Formula, Symmetry, Method, Volume [Å³ per atom]
calcium ruthenium oxide CaRu2O5, "Immm, no. 71", r2SCAN, 10.5